Al5P2As2Sb [Imm2], at 2 GPa / GGA-PBEsol (remark: without LO-TO splitting) / highest optical phonon frequency at Γ 435 cm^-1